Crystal  Symmetry  System  Method  Remark  Result
Li₄Ta₇Nb₅O₃₂  P1, triclinic  -  GGA-PBEsol  -  formation energy from the elements -2.78 eV atom⁻¹
RbNaHgF6  P312  neutral F vacancy, 27-atom cell  r²SCAN  doubtful: the average over energy may be far from the value at the Fermi level itself, and can even change the other way  density of states N(E) averaged over approximately EF ± 0.4 eV 0.514 states/eV per atom